r2SCAN+rVV10 gives the etch step (*O)3Si(CH3) + HCl(g) → (*O)3SiCl + CH4(g) (HCl replacing CH3) on amorphous SiO2 with 4.1 Si-CH3 per nm² (at the Si that starts bonded to O at 1.62, O at 1.64, O at 1.67 and C at 1.85 Å, whose 1.85 Å bond breaks, 1.45 nm² cell) (remark: may include the release of crowding strain; one patch of a glass that a learned potential made; one site of one small amorphous model) a highest occupied energy level of the slab relative to vacuum after the reaction step and removal of any gaseous product of -7.52 eV, a vacuum-referenced energy of the slab's lowest unoccupied state after reaction and desorption of any volatile product of -1.35 eV and an outward dipole difference per cell, μ_final − μ_initial, between the surfaces after and before the step, with any gaseous product desorbed of -0.20 e Å. LAK on r2SCAN geometries predicts that an O atom (bonded to 2 In and 2 Zn at 1.98 to 2.16 Å) in amorphous 3:1:2 indium-gallium-zinc oxide (sample 4, generated by quenching, no defect introduced) (remark: such values missed their lab check; a learned potential made the glass) has a ¹⁷O quadrupolar coupling constant C_Q of -2.59 MHz. r2SCAN+rVV10 predicts that a single Cu adatom on one layer of pseudomorphic W on Ru(0001) (remark: the added element's arrangement is assumed) has a shortest distance to an W atom at the most stable adsorption site of 2.56 Å, a height h at the preferred adsorption site, above the top atom of the clean surface of 2.03 Å, a Bader charge at the most stable site of -0.13 e, a Hirshfeld spin moment (absolute value) of the adsorbed atom at its global-minimum adsorption site of 0.00 Bohr magnetons and an energy cost of moving from the fcc to the hcp hollow of -0.056 eV. RPBE//r2SCAN+rVV10 predicts that butanal adsorbed on O-terminated TiN(111) with 1 ML O on the sites of the next N layer and H on 1/3 of the O atoms (cell footprint 0.93 nm²) (remark: not checked against measurements) has a molecular adsorption energy, E(surface + molecule) − E(surface) − E(molecule) of 0.11 eV.